Computed values

Q: What does PBEsol with the coupling to phonons give for potassium barium niobium oxide (KBa2Nb3O9) (P-3m1)?
A: The Sommerfeld coefficient is 7.97 mJ/(mol K²).

Task: estimate the PBEsol with the coupling to phonons result for InSb4Te7 (P-3m1).
Answer: Sommerfeld coefficient 14.94 mJ/(mol K²)

Q: What does PBEsol with the coupling to phonons give for hafnium silicide (Hf3Si2) (P4/mbm)?
A: The Sommerfeld coefficient is 11.49 mJ/(mol K²).

Task: estimate the PBEsol with the coupling to phonons result for titanium niobium boride (TiNbB) (Cmcm).
Answer: Sommerfeld coefficient 9.57 mJ/(mol K²)

Task: estimate the PBEsol with the coupling to phonons result for niobium molybdenum selenide (Nb3MoSe8) (Pm).
Answer: Sommerfeld coefficient 43.59 mJ/(mol K²)

Task: estimate the PBEsol with the coupling to phonons result for palladium germanide (PdGe2) (Pnnm).
Answer: Sommerfeld coefficient 3.55 mJ/(mol K²)

Q: What does PBEsol with the coupling to phonons give for sodium zinc germanide (NaZnGe) (Imm2)?
A: The Sommerfeld coefficient is 3.44 mJ/(mol K²).

Q: What does PBEsol with the coupling to phonons give for vanadium gallium carbide (V6GaC4) (Cmcm)?
A: The Sommerfeld coefficient is 16.04 mJ/(mol K²).

Task: estimate the PBEsol with the coupling to phonons result for zirconium niobium boride (ZrNbB4) (P6/mmm).
Answer: Sommerfeld coefficient 4.27 mJ/(mol K²)

Q: What does PBEsol with the coupling to phonons give for ZnTi3N2 (P63/mmc)?
A: The Sommerfeld coefficient is 6.66 mJ/(mol K²).

Task: estimate the PBEsol with the coupling to phonons result for yttrium aluminum sulfide (Y2AlS) (Cmcm).
Answer: Sommerfeld coefficient 6.15 mJ/(mol K²)

Task: estimate the PBEsol with the coupling to phonons result for titanium niobium boride (TiNbB2) (Amm2).
Answer: Sommerfeld coefficient 5.10 mJ/(mol K²)